Computed values

## BaAgCuPb2 (P4/nmm)
HSE12 results
electronic density of states near the Fermi level (within about 0.2 eV): 0.414 states/eV per atom